compound  case  theory  remark  binding energy of the Ru 3d5/2 photoemission line (zero at the Fermi level, calibrated using one measured line) [eV]  XPS chemical shift of Ru 3d5/2 from the substrate component [eV]
Ru(0001)-(1×1)-H with H in all fcc hollows  surface Ru atom (bonded to 2 H and 9 Ru; level with the adsorbate-free surface's top heavy atom) beside reacted ClF3 (split into ClF2 (on Ru) and F (on Ru)), coverage 0.99 per nm²  RPBE ΔSCF on r²SCAN+rVV10 geometries  its lab check passed, but had no case like this; other products may be lower  279.72  -0.27